Calculated properties

| crystal | system | method | remark | reverse activation barrier from the separately adsorbed products [eV] |
|---|---|---|---|---|
| the reaction HCOOH* → HCOO* + H* on Mo(110) precovered with 2.3 acac per nm² | 1.75 nm² cell, acac: acetylacetonate | RPBE//rev-vdW-DF2 | the layer has a lower arrangement that the search missed | 1.44 |